Formula; Symmetry; Case; Theory; Result
(11-20) As2In5P3 surface; No. 166; film 3.9 angstroms in thickness; DFT-PBEsol; work function Φ 4.7 eV
Al3Au4GeSr2; No. 115; neutral Al vacancy (4-fold site), periodic cell with 40 atoms; DFT-PBEsol; density of states within about 0.4 eV of the Fermi energy 0.417 states/eV per atom